DFT results

* diamond cubic elemental silicon, C interstitial, charge +1, spin 1/2, about C2v symmetry, nucleus: Si with 4 Si at 2.34 to 2.36 Å, 3.29 Å from the atom with the most spin, mean of 4 alike: PBEsol on HSE06 geometries (remark: another electronic state than HSE06's; the isotropic part lacks core polarization) A_iso(²⁹Si) -10.6 MHz, ²⁹Si dipolar hyperfine coupling T (A∥ = a_iso + 2T) -3.22 MHz